First-principles data

Formula  Space group  System  Functional  Remark  Result
Al5W  P6322, #182  (10-11) surface plane, outer planes as cut: Al/Al/W/Al at depths of 0.0/0.3/0.6/1.0 Å  rev-vdW-DF2  not checked against measurements  vacuum work function 4.30 eV
the reaction SiHCl2* → SiCl2* + H* on Rh(211)  -  -  rev-vdW-DF2  this method missed its lab check; the saddle is mainly another motion than the bond's breaking  reaction barrier measured from the adsorbed reactant 0.29 eV